DFT results

polar orthorhombic (Pca21) ZrO2 with Mg on 6.25% of the cation sites and compensating vacancies on 3.12% of the O sites (stress-free, one quasi-random Zr30Mg2O62 cell, uniform polarization reversal through the tetragonal structure) was studied in HSE06 on r²SCAN+rVV10 geometries (remark: not checked against measurements), where its barrier height for polarization switching equals 13.0 meV per formula unit.
Pca2_1 HfO2:Zr (75% of cation sites) with the dopants placed in successive adjacent cation planes perpendicular to the polar phase's c axis (stress-free, Zr24Hf8O64 cell, uniform polarization reversal with the polar and spacer layers swapping roles) was studied in DFT-PBEsol (remark: not checked against measurements; another path to the same state is lower), where its barrier height for polarization switching equals 101.6 meV per formula unit.
Al,Gd-codoped polar orthorhombic (Pca2_1) ZrO2 with Al on 3.12% and Gd on 3.12% of the cation sites and compensating vacancies on 1.56% of the O sites (stress-free, one quasi-random Zr30AlGdO63 cell, lowest unconstrained path found for polarization reversal in 32 formula units) was studied in r²SCAN+rVV10 (remark: not checked against measurements), where its barrier height for polarization switching equals 13.5 meV per formula unit.
wurtzite-phase AlN ((0001) film at -1% biaxial strain, lowest unconstrained path found for polarization reversal in 48 formula units) was studied in HSE06 on r²SCAN+rVV10 geometries (remark: not checked against measurements), where its barrier height for polarization switching equals 98.3 meV per formula unit.
polar orthorhombic (Pca21) ZrO2 with Sc on 6.25% of the cation sites and compensating vacancies on 1.56% of the O sites ((001) film at -3% biaxial strain, one quasi-random Zr30Sc2O63 cell, uniform polarization reversal with the polar and spacer layers swapping roles) was studied in DFT (LDA) (remark: not checked against measurements), where its barrier height for polarization switching equals 33.3 meV per formula unit, its energy offset of the reversed-polarization state from the starting state, without dopant migration equals 20.4 meV per formula unit and its half the switched polarization along c equals 58.5 μC cm⁻².
Within DFT (LDA), ZrO2 (polar orthorhombic, No. 29) doped with Sc and Nb on 6.25% and 6.25% of the cation sites respectively (stress-free, one quasi-random Zr28Sc2Nb2O64 cell, lowest unconstrained path found for polarization reversal in 32 formula units) (remark: not checked against measurements; its saddle is one of uniform reversal) is found to have a barrier height for polarization switching of 37.0 meV per formula unit.
Within DFT-PBEsol, polar orthorhombic (Pca21) HfO2 with Ce on 6.25% of the cation sites ((001) film at -3% biaxial strain, one quasi-random Hf30Ce2O64 cell, uniform polarization reversal with oxygen crossing the cation planes, through Pbcm) (remark: not checked against measurements) is found to have a barrier height for polarization switching of 119.0 meV per formula unit, an energy offset of the reversed-polarization state from the starting state, without dopant migration of -0.2 meV per formula unit and a half the switched polarization along c of 68.4 μC cm⁻².
Y,Ga-codoped polar orthorhombic (Pca2_1) ZrO2 with Y on 3.12% and Ga on 3.12% of the cation sites and compensating vacancies on 1.56% of the O sites (stress-free, one quasi-random Zr30YGaO63 cell, lowest unconstrained path found for polarization reversal in 32 formula units) was studied in r²SCAN+rVV10 (remark: not checked against measurements; its saddle is one of uniform reversal), where its barrier height for polarization switching equals 23.1 meV per formula unit.
wurtzite ZnO containing 50 at.% magnesium relative to total cations ((0001) film at +2% biaxial strain, one quasi-random Zn24Mg24O48 cell, uniform polarization reversal through the layered hexagonal structure) was studied in DFT (LDA) (remark: not checked against measurements), where its barrier height for polarization switching equals 71.1 meV per formula unit and its energy offset of the reversed-polarization state from the starting state, without dopant migration equals 0.0 meV per formula unit.
wurtzite Al0.75Sc0.25N containing 2.08 at.% boron relative to total cations (stress-free, one quasi-random Al35Sc12BN48 cell, lowest unconstrained path found for polarization reversal in 48 formula units) was studied in HSE06 on r²SCAN+rVV10 geometries (remark: not checked against measurements), where its barrier height for polarization switching equals 65.4 meV per formula unit.
Within DFT (r2SCAN), ZrO2 (polar orthorhombic, No. 29) doped with La and Ta on 3.12% and 3.12% of the cation sites respectively (stress-free, one quasi-random Zr30LaTaO64 cell, lowest unconstrained path found for polarization reversal in 32 formula units) (remark: not checked against measurements) is found to have a barrier height for polarization switching of 30.7 meV per formula unit.
Within r²SCAN+rVV10, the noncentrosymmetric orthorhombic Pca2₁ polymorph of HfO2 ((111) film at -2% biaxial strain, uniform polarization reversal through the tetragonal structure) (remark: not checked against measurements) is found to have a barrier height for polarization switching of 70.5 meV per formula unit, a half the switched polarization along c of 57.9 μC cm⁻² and a spontaneous polarization along the film normal of 34.6 μC cm⁻².
Within HSE06 on r²SCAN+rVV10 geometries, wurtzite GaN containing 16.7 at.% scandium relative to total cations ((0001) film at 0% biaxial strain, one quasi-random Ga40Sc8N48 cell, uniform polarization reversal through the layered hexagonal structure) (remark: not checked against measurements) is found to have a barrier height for polarization switching of 453.4 meV per formula unit.
Within DFT (r2SCAN), wurtzite Al0.67Sc0.33N containing 16.7 at.% yttrium relative to total cations (stress-free, one quasi-random Al24Sc16Y8N48 cell, uniform polarization reversal through the layered hexagonal structure) (remark: not checked against measurements) is found to have a barrier height for polarization switching of 97.8 meV per formula unit and an energy offset of the reversed-polarization state from the starting state, without dopant migration of -0.8 meV per formula unit.
wurtzite ZnO with Mg on 16.7% of the cation sites ((0001) film at -1% biaxial strain, one quasi-random Zn40Mg8O48 cell, lowest unconstrained path found for polarization reversal in 48 formula units) was studied in DFT (r2SCAN) (remark: not checked against measurements), where its barrier height for polarization switching equals 61.7 meV per formula unit.
Within HSE06 on r²SCAN+rVV10 geometries, polar orthorhombic (Pca21) HfO2 with Mg on 3.12% of the cation sites and compensating vacancies on 1.56% of the O sites ((001) film at -1% biaxial strain, one quasi-random Hf31MgO63 cell, uniform polarization reversal with the polar and spacer layers swapping roles) (remark: not checked against measurements) is found to have a barrier height for polarization switching of 73.4 meV per formula unit.
Within DFT (LDA), wurtzite GaN alloyed with Zn and Zr at 25% and 25% of the cation sites, respectively (stress-free, one quasi-random Ga24Zn12Zr12N48 cell, lowest unconstrained path found for polarization reversal in 48 formula units) (remark: not checked against measurements) is found to have a barrier height for polarization switching of 70.4 meV per formula unit.
wurtzite Al0.67Sc0.33N alloyed with Mg and Ti at 2.08% and 2.08% of the cation sites, respectively (stress-free, one quasi-random Al30Sc16TiMgN48 cell, uniform polarization reversal through the layered hexagonal structure) was studied in HSE06 on r²SCAN+rVV10 geometries (remark: not checked against measurements), where its barrier height for polarization switching equals 66.7 meV per formula unit.
Within HSE06 on r²SCAN+rVV10 geometries, wurtzite GaN with Er on 16.7% of the cation sites (stress-free, one quasi-random Ga40Er8N48 cell, lowest unconstrained path found for polarization reversal in 48 formula units) (remark: not checked against measurements) is found to have a barrier height for polarization switching of 86.8 meV per formula unit.
wurtzite ZnO containing 4.17 at.% magnesium relative to total cations (stress-free, one quasi-random Zn46Mg2O48 cell, uniform polarization reversal through the layered hexagonal structure) was studied in r²SCAN+rVV10 (remark: not checked against measurements), where its barrier height for polarization switching equals 99.9 meV per formula unit and its energy offset of the reversed-polarization state from the starting state, without dopant migration equals 0.0 meV per formula unit.
wurtzite AlN:O with 12.5% anion-site substitution and 4.17% of cation sites vacant for charge compensation (stress-free, Al46N42O6 cell, lowest unconstrained path found for polarization reversal in 48 formula units) was studied in DFT (r2SCAN) (remark: not checked against measurements), where its barrier height for polarization switching equals 76.4 meV per formula unit.
Within r²SCAN+rVV10, polar orthorhombic (Pca21) Hf0.5Zr0.5O2 with Ge on 6.25% of the cation sites ((111) film at -1% biaxial strain, one quasi-random Hf15Zr15Ge2O64 cell, uniform polarization reversal through the tetragonal structure) (remark: not checked against measurements; the tetragonal structure is distorted) is found to have a barrier height for polarization switching of 30.6 meV per formula unit, an energy offset of the reversed-polarization state from the starting state, without dopant migration of 4.6 meV per formula unit, a half the switched polarization along c of 46.9 μC cm⁻² and a spontaneous polarization along the film normal of 27.7 μC cm⁻².
wurtzite Al0.83Sc0.17N containing 16.7 at.% gadolinium relative to total cations (stress-free, one quasi-random Al32Sc8Gd8N48 cell, lowest unconstrained path found for polarization reversal in 48 formula units) was studied in r²SCAN+rVV10 (remark: not checked against measurements), where its barrier height for polarization switching equals 43.6 meV per formula unit.
Within DFT (LDA), wurtzite Ga0.75Sc0.25N containing 16.7 at.% lanthanum relative to total cations (stress-free, one quasi-random Ga28Sc12La8N48 cell, uniform polarization reversal through the layered hexagonal structure) (remark: not checked against measurements) is found to have a barrier height for polarization switching of 194.7 meV per formula unit, an energy offset of the reversed-polarization state from the starting state, without dopant migration of -8.8 meV per formula unit and a half the switched polarization along c of 106.1 μC cm⁻².
Within r²SCAN+rVV10, polar orthorhombic (Pca21) HfO2 with Al on 6.25% of the cation sites and compensating vacancies on 1.56% of the O sites ((111) film at +2% biaxial strain, one quasi-random Hf30Al2O63 cell, uniform polarization reversal with oxygen crossing the cation planes, through Pbcm) (remark: not checked against measurements) is found to have a barrier height for polarization switching of 177.6 meV per formula unit, an energy offset of the reversed-polarization state from the starting state, without dopant migration of 17.2 meV per formula unit, a half the switched polarization along c of 79.9 μC cm⁻² and a spontaneous polarization along the film normal of 45.5 μC cm⁻².
wurtzite GaN containing 16.7 at.% neodymium relative to total cations (stress-free, one quasi-random Ga40Nd8N48 cell, uniform polarization reversal through the layered hexagonal structure) was studied in r²SCAN+rVV10 (remark: not checked against measurements), where its barrier height for polarization switching equals 397.0 meV per formula unit, its energy offset of the reversed-polarization state from the starting state, without dopant migration equals 7.5 meV per formula unit and its half the switched polarization along c equals 120.4 μC cm⁻².
La,Al-codoped polar orthorhombic (Pca2_1) Hf0.5Zr0.5O2 with La on 3.12% and Al on 3.12% of the cation sites and compensating vacancies on 1.56% of the O sites (stress-free, one quasi-random Hf15Zr15LaAlO63 cell, lowest unconstrained path found for polarization reversal in 32 formula units) was studied in DFT (LDA) (remark: not checked against measurements), where its barrier height for polarization switching equals 30.9 meV per formula unit.
Within r²SCAN+rVV10, polar orthorhombic (Pca21) ZrO2 with Ce on 6.25% of the cation sites, with the dopants filling adjacent cation planes in turn, normal to the polar phase's b axis (stress-free, Zr30Ce2O64 cell, lowest unconstrained path found for polarization reversal in 32 formula units) (remark: not checked against measurements; its saddle is one of uniform reversal) is found to have a barrier height for polarization switching of 31.6 meV per formula unit.
Within DFT (r2SCAN), polar orthorhombic (Pca21) Hf0.5Zr0.5O2 with Mg on 3.12% of the cation sites and compensating vacancies on 1.56% of the O sites ((001) film at +2% biaxial strain, one quasi-random Zr16Hf15MgO63 cell, uniform polarization reversal with oxygen crossing the cation planes, through Pbcm) (remark: not checked against measurements) is found to have a barrier height for polarization switching of 167.5 meV per formula unit, an energy offset of the reversed-polarization state from the starting state, without dopant migration of 0.7 meV per formula unit and a half the switched polarization along c of 71.4 μC cm⁻².
Within DFT (r2SCAN), polar orthorhombic (space group No. 29) HfO2 with Y on 6.25% of cation sites, compensating V_O on 1.56% and uncompensated V_O on 1.56% of O sites (stress-free, one quasi-random Hf30Y2O62 cell, uniform polarization reversal with oxygen crossing the cation planes, through Pbcm) (remark: not checked against measurements) is found to have a barrier height for polarization switching of 176.6 meV per formula unit, an energy offset of the reversed-polarization state from the starting state, without dopant migration of 12.2 meV per formula unit and a half the switched polarization along c of 68.5 μC cm⁻².
Within DFT (r2SCAN), wurtzite GaN carrying Be on the cation sublattice at 2.08% site occupancy and O on the anion sublattice at 2.08% site occupancy (stress-free, one quasi-random Ga47BeN47O cell, lowest unconstrained path found for polarization reversal in 48 formula units) (remark: not checked against measurements) is found to have a barrier height for polarization switching of 113.4 meV per formula unit.
Within DFT (r2SCAN), polar orthorhombic (Pca21) ZrO2 with Ce on 12.5% of the cation sites, with the dopants filling adjacent cation planes in turn, normal to the polar phase's a axis (stress-free, Zr28Ce4O64 cell, lowest unconstrained path found for polarization reversal in 32 formula units) (remark: not checked against measurements) is found to have a barrier height for polarization switching of 22.9 meV per formula unit.